## alpha-gallia, point defect Sb_Ga, neutral defects, 1 × 10²⁰ cm⁻³, 300 K, RTA
HSE06 (partly with r²SCAN force constants) + T-matrix and Boltzmann transport results
remark: the same calculation in r2SCAN missed its lab check
50% accumulation frequency of the lattice thermal conductivity: 2.4 THz
phonon mean-free-path threshold below which 50% of heat conduction occurs: 54 nm

## ZnInGaO4 (R3m), Cr on Zn's site, ordered model, charge +2, 2 unpaired electrons, no free-carrier scattering, 1e20 defects/cm³, 300 K, relaxation-time approximation
r²SCAN + T-matrix and Boltzmann transport results
remark: this method missed its lab check on dopants that give free carriers; the defect's scattering is probably a little low; leaves out scattering by the defect's spin or reorientation; the real, disordered material conducts heat much less well
50% accumulation frequency of the lattice thermal conductivity: 1.5 THz
phonon mean-free-path threshold below which 50% of heat conduction occurs: 230 nm

## diamond cubic Si (Fd-3m), As on Si's site, charge +1, no free-carrier scattering, 1e20 defects/cm³, 300 K, relaxation-time approximation
r²SCAN + T-matrix and Boltzmann transport results
remark: this method missed its lab check on dopants that give free carriers
50% accumulation frequency of the lattice thermal conductivity: 1.8 THz
phonon mean-free-path threshold below which 50% of heat conduction occurs: 1100 nm

## diamond-cubic Ge (Fd-3m), Se on Ge's site, neutral, 1e20 defects/cm³, 300 K, relaxation-time approximation
r²SCAN + T-matrix and Boltzmann transport results
remark: this method missed its lab check; rough, as its electronic state depends on the k-points; sensitive to a small gap between the defect's levels
50% accumulation frequency of the lattice thermal conductivity: 1.1 THz
phonon mean-free-path threshold below which 50% of heat conduction occurs: 550 nm

## diamond (carbon), point defect F_C, charge state -1, 2 unpaired electrons, free-carrier scattering neglected, defect concentration 1 × 10²⁰ cm⁻³, T = 300 K, RTA
r²SCAN + T-matrix and Boltzmann transport results
remark: this method missed its lab check on dopants that give free carriers; leaves out scattering by the defect's spin or reorientation
50% accumulation frequency of the lattice thermal conductivity: 5.4 THz
phonon mean-free-path threshold below which 50% of heat conduction occurs: 1200 nm

## wurtzite aluminum nitride (P63mc), point defect In_Al, neutral defects, 1 × 10²⁰ cm⁻³, 300 K, RTA
PBEsol (partly with r²SCAN force constants) + T-matrix and Boltzmann transport results
remark: the same calculation in r2SCAN missed its lab check
50% accumulation frequency of the lattice thermal conductivity: 6.4 THz
phonon mean-free-path threshold below which 50% of heat conduction occurs: 58 nm

## 3C-silicon carbide (F-43m), point defect Fe_C, q = +2, spin moment 2 μB, Fe relaxed off-site into an interstitial-vacancy-like configuration, defect density 1e20 cm⁻³, T = 300 K, RTA without phonon-carrier scattering
PBEsol (partly with r²SCAN force constants) + T-matrix and Boltzmann transport results
remark: the same calculation in r2SCAN missed its lab check on dopants that give free carriers; the defect's scattering is probably a little low; leaves out scattering by the defect's spin or reorientation; may not be converged in the phonon mesh; from a small supercell, whose images affect the defect strongly; rough, as it relaxed to another structure than r2SCAN's; that move may be an artifact of one k-point; rough, as its distortion may be an artifact of one k-point; sensitive to a small gap between the defect's levels
50% accumulation frequency of the lattice thermal conductivity: 1.8 THz
phonon mean-free-path threshold below which 50% of heat conduction occurs: 2900 nm

## wurtzite gallium(III) nitride, point defect Rh_Ga, BTE-RTA, T = 300 K, q = +2, n_def = 1e20 cm⁻³, carrier-phonon scattering not included
PBEsol (partly with r²SCAN force constants) + T-matrix and Boltzmann transport results
remark: the same calculation in r2SCAN missed its lab check on dopants that give free carriers; the defect's scattering is probably a little low; from a small supercell, whose images affect the defect strongly
50% accumulation frequency of the lattice thermal conductivity: 2.0 THz
phonon mean-free-path threshold below which 50% of heat conduction occurs: 980 nm

## zincblende GeSi (F-43m), point defect Ni_i, BTE-RTA at 300 K, ordered configuration, neutral defect density 1 × 10^20 cm^-3
r²SCAN + T-matrix and Boltzmann transport results
remark: this method missed its lab check; the real, disordered material conducts heat much less well; rough, as an atom is too loosely held to be harmonic
50% accumulation frequency of the lattice thermal conductivity: 1.5 THz
phonon mean-free-path threshold below which 50% of heat conduction occurs: 600 nm

## cubic boron arsenide (F-43m), point defect Si_i, BTE-RTA, T = 300 K, q = +2, n_def = 1e20 cm⁻³, carrier-phonon scattering not included
r²SCAN + T-matrix and Boltzmann transport results
remark: this method missed its lab check on dopants that give free carriers
50% accumulation frequency of the lattice thermal conductivity: 2.1 THz
phonon mean-free-path threshold below which 50% of heat conduction occurs: 860 nm

## zincblende aluminum arsenide, point defect O_i, BTE-RTA, T = 300 K, q = -2, n_def = 1e20 cm⁻³, carrier-phonon scattering not included
r²SCAN + T-matrix and Boltzmann transport results
remark: this method missed its lab check on dopants that give free carriers; the defect's scattering is probably a little low
50% accumulation frequency of the lattice thermal conductivity: 1.5 THz
phonon mean-free-path threshold below which 50% of heat conduction occurs: 410 nm

## wurtzite InN (P63mc), Ge on In's site, charge +1, no free-carrier scattering, 1e20 defects/cm³, 300 K, relaxation-time approximation
PBEsol (partly with r²SCAN force constants) + T-matrix and Boltzmann transport results
remark: the same calculation in r2SCAN missed its lab check on dopants that give free carriers; the defect's scattering is probably a little low; the host's gap nearly or wholly closes in this functional
50% accumulation frequency of the lattice thermal conductivity: 1.7 THz
phonon mean-free-path threshold below which 50% of heat conduction occurs: 390 nm